Calculations on the reaction 1/2 [RuF5]2(g) + 5/6 B2H6(g) → Ru(s) + 5/3 BF3(g) + 5/2 H2(g) with rev-vdW-DF2 (remark: this method missed its lab check, putting depositions too far uphill) yield a ΔE_el for the reaction of -8.69 eV, a thermodynamic driving force as ΔG of reaction at 200 °C, each gas at 1 bar of -10.64 eV, a thermodynamic driving force as ΔG of reaction at 300 °C, each gas at 1 bar of -10.99 eV and a thermodynamic driving force as ΔG of reaction at 400 °C, each gas at 1 bar of -11.34 eV.

Calculations on the reaction MoF5(g) + 5/2 CH3CH2OH(g) → Mo(s) + 5/2 CH3CHO(g) + 5 HF(g) with r²SCAN+rVV10//rev-vdW-DF2 (remark: this method missed its lab check, putting depositions too far uphill) yield a ΔE_el for the reaction of 3.42 eV, a thermodynamic driving force as ΔG of reaction at 200 °C, each gas at 1 bar of 0.52 eV, a thermodynamic driving force as ΔG of reaction at 300 °C, each gas at 1 bar of -0.02 eV and a thermodynamic driving force as ΔG of reaction at 400 °C, each gas at 1 bar of -0.55 eV.